{"formula": "SnZnO2", "sg": "P4mm", "xc": "PBE+D3(BJ)", "remark": "doubtful", "effective mass of electrons [m0]": 0.32}
{"formula": "GaSBr", "case": "sheet", "xc": "DFT-PBEsol", "effective mass of electrons [m0]": 0.64}
{"formula": "CuPt-ordered InGaP2", "sg": "R3m", "case": "ε_biax = +1.5% in the (0001) plane", "xc": "DFT-PBEsol", "effective mass of electrons [m0]": 0.05, "observed": "InGaP2 (partially ordered, R3m): electron mass 0.08 m_e (film, from linear shift of interface free-electron to acceptor line in GaAs/InGaP2 heterostructure, magneto-photoluminescence)"}
{"formula": "Cd1 Mg3 O4", "sg": "P-4m2", "xc": "DFT (LDA)", "effective mass of electrons [m0]": 0.29}
{"formula": "Al4 As3 Sb1", "sg": "R3m", "case": "ε_biax = +1.2% in the (10-10) plane", "xc": "DFT-PBE", "effective mass of electrons [m0]": 0.33}
{"formula": "Ir2 Li1 Na1 O4", "sg": "P2/m", "case": "ε_biax = +2.4% in the (010) plane, all other strains zero", "xc": "DFT-PBE", "effective mass of electrons [m0]": 1.05}
{"formula": "O4 Sc1 Ta1", "sg": "I-4m2", "case": "uniaxial [100] strain of -1.5%", "xc": "AM05", "effective mass of electrons [m0]": 0.47}
{"formula": "wurtzite CdSe", "sg": "P63mc", "xc": "DFT (LDA)", "effective mass of electrons [m0]": 0.04, "observed": "electron mass 0.13 m_e (at Γ)"}
{"formula": "Al2 As1 Ga2 P3", "sg": "Pm", "case": "under 0.5 GPa pressure", "xc": "GLLB-SC", "effective mass of electrons [m0]": 0.31}
{"formula": "Al2 S1 Se1", "case": "2D sheet, lattice parameters set to Ga2SeS values", "xc": "DFT-PBE", "effective mass of electrons [m0]": 0.50}
{"formula": "Hf1 O6 Pb1 Sr2", "sg": "Fm-3m", "case": "lattice parameters set to Sr2TiPbO6 values", "xc": "LAK", "remark": "doubtful", "effective mass of electrons [m0]": 0.41}
{"formula": "C2 Si1 Ti1", "sg": "P3m1", "case": "ε_biax = +1.5% in the (0001) plane, all other strains zero", "xc": "DFT-PBEsol", "remark": "doubtful", "effective mass of electrons [m0]": 0.28}
{"formula": "Mo1 Te8 W3", "sg": "P-6m2", "case": "uniaxial [11-20] strain of +2.4%, laterally clamped", "xc": "DFT-PBEsol", "remark": "doubtful", "effective mass of electrons [m0]": 0.82}
{"formula": "In2 N5 Sc3", "sg": "I4/mmm", "case": "uniaxial [001] strain of +1.5%", "xc": "DFT-PBE", "effective mass of electrons [m0]": 0.30}
{"formula": "In1 O7 Sc1 Si2", "sg": "C2", "xc": "DFT-PBEsol", "effective mass of electrons [m0]": 0.52}
{"formula": "Mg1 Se2 Zn1", "sg": "R-3m", "case": "uniaxial [0001] strain of +1%", "xc": "DFT-PBEsol", "remark": "doubtful: the gap is so narrow that the bands may be inverted", "effective mass of electrons [m0]": 0.21}
{"formula": "Ge5SiN8", "sg": "R-3m", "case": "+3% biaxial strain in the (0001) plane", "xc": "DFT-PBE", "effective mass of electrons [m0]": 0.19}
{"formula": "Hf3 O8 Ti1", "sg": "P-4m2", "xc": "DFT-PBEsol", "effective mass of electrons [m0]": 1.24}
{"formula": "Al1 In2 N4 Sc1", "sg": "P4mm", "case": "uniaxial [110] strain of +2.4%", "xc": "MS2", "effective mass of electrons [m0]": 0.13}
{"formula": "Cl1 F1 H1 Rb1", "sg": "Ima2", "xc": "DFT-PBEsol", "effective mass of electrons [m0]": 0.46}
{"formula": "Li1 Na1 S2", "sg": "P3m1", "case": "ε_biax = +1.5% in the (0001) plane, all other strains zero", "xc": "DFT-PBEsol", "remark": "doubtful: the differences between the cells may be largely numerical noise or rounding", "effective mass of electrons [m0]": 0.53}
{"formula": "Al4PSb2As", "sg": "Pm", "xc": "DFT-PBEsol", "effective mass of electrons [m0]": 0.34}
{"formula": "In2CH2", "sg": "I-4m2", "xc": "DFT-r2SCAN", "effective mass of electrons [m0]": 0.25}
{"formula": "Ge1 K2 O4 Pb1", "sg": "C2", "xc": "DFT (LDA)", "effective mass of electrons [m0]": 1.22}